Task: estimate the r2SCAN with HSE06's shift result for amorphous Si24Ge15Ag5Se56 (remark: a learned potential made the glass).
Answer: real part of the refractive index at 1550 nm 2.674

Task: estimate the HSE06 result for amorphous Al61Si39 oxide (remark: a learned potential made the glass).
Answer: computed band gap including tail states 5.64 eV

Q: What does r2SCAN with HSE06's shift give for amorphous Hf oxynitride with 35% N (remark: a learned potential made the glass)?
A: The computed E<sub>g</sub> (Tauc) is 3.57 eV and the real part of the refractive index at 633 nm is 2.374.

Task: estimate the r2SCAN result for amorphous La<sub>0.38</sub>Ti<sub>0.33</sub>Hf<sub>0.29</sub>O<sub>1.81</sub> (remark: a learned potential made the glass).
Answer: static relative permittivity 22.7